| Formula | Symmetry | System | Functional | Mean atomic volume [A^3/atom] |
|---|---|---|---|---|
| ordered ZnS0.5Se0.5 | No. 156 | +0.5% biaxial strain in the (0001) plane | Stillinger-Weber (force field) | 21.6 |